DFT-r2SCAN run on interstitial Co in amorphous HfO2, charge state -1, averaged over the lowest-energy site in each cell (remark: this method missed its lab check; a learned potential made the glass) finished: shortest Co–X distance (X = any atom) = 1.89 Å
DFT-PBEsol run on Cu [Fm-3m], Co solute substituting for Cu at the 60° dislocation with Burgers vector 1/2⟨110⟩, b = 1/2⟨110⟩, ξ ∥ ⟨110⟩, (111) glide plane, defect repeated periodically every 7.6 Å along the line finished: shortest interatomic distance to Co in the bulk crystal = 2.5 Å, Löwdin charge of Co in the bulk = -0.03 e, Hirshfeld moment on the Co atom in the bulk crystal = 1.04 Bohr magnetons
DFT-PBEsol run on Rh [Fm-3m], Co solute substituting for Rh at the 60° dislocation with Burgers vector 1/2⟨110⟩, b = 1/2⟨110⟩, ξ ∥ ⟨110⟩, (111) glide plane, defect repeated periodically every 8.0 Å along the line finished: shortest interatomic distance to Co in the bulk crystal = 2.65 Å, Löwdin charge of Co in the bulk = 0.45 e, Hirshfeld moment on the Co atom in the bulk crystal = 1.54 Bohr magnetons
DFT-r2SCAN run on Si [Fd-3m], interstitial Co at the Frank partial of interstitial type, Burgers vector 1/3⟨111⟩, line along ⟨110⟩, fault plane (111), core structure: 5/7 ring, with every atom fourfold, one defect per 15.4 Å of line finished: nearest-neighbour distance of Co in the bulk, charge state +1 = 2.41 Å, net charge on the cobalt atom from Löwdin population analysis, for the bulk defect with total charge +1 = 0.77 e, m_Hirshfeld(Co) in the bulk, q = +1 = 1.61 Bohr magnetons
DFT-r2SCAN run on Al [Fm-3m], cobalt on an aluminum site at a coherent twin boundary (CTB) on (111) finished: d_min(Co–X) at the site nearest the fault plane, X = any neighboring atom = 2.726 Å, nearest-neighbor distance of Co far from the fault = 2.719 Å, relaxation volume far from the fault = -10.5 Å³